DFT results

| Crystal | Space group | Functional | Calculated minimum direct band gap [eV] |
|---|---|---|---|
| Ba₃Sc₂Si₃Te₁₂ | No. 230 | HSE | 0.46 |